Simulation summary

MoSi2 (molybdenum disilicide) (I4/mmm, #139), V_MoV_Si; r2SCAN meta-GGA (remark: not checked against measurements; a lower path may exist; uses lower magnetic states in which it wasn't relaxed); migration volume in the basal plane: 0.2 Å3; magnitude of the imaginary frequency at the saddle point for basal-plane migration: 4.8 THz